Simulation summary

## BaPd2P4 (I4/mmm)
MACE-MPA-0 (machine-learned potential) results
volume per atom: 20.7 A^3/atom

## LaYBi2O4Se2 (Amm2)
PBEsol results
average electronic part of the relative permittivity: 9.014
direction-averaged n(0): 3.002

## Sc2VAlN (P4/mmm)
r2SCAN results
calculated energy band gap: 0.00 eV

## germanium disulfide (GeS2) (P3121)
PBEsol results
lowest optical-branch frequency at the BZ center (negative for an imaginary mode): 49.94 cm⁻¹

## PbGe2 (P-3m1)
HSE06 results
calculated energy band gap: 0.00 eV

## ordered Mg0.5Cd0.25Zn0.25Te (Cm), uniaxial strain ∥ [010]: -1.5%
r2SCAN results
volume per atom: 32.6 A^3/atom

## Pd9InSb2 (P-3m1)
r2SCAN results
a-axis length: 5.673 angstrom
c-axis length: 6.933 angstrom
density ρ: 11.31 g cm⁻³
mean nearest-neighbor separation: 2.826 angstrom
shortest Sb–X distance (X in the first shell): 2.817 angstrom
longest center-to-vertex distance in the Sb coordination polyhedron: 2.848 angstrom

## TiCoAl (I4mm), -0.5% uniaxial strain along [001]
HSE06 results
calculated energy band gap: 0.00 eV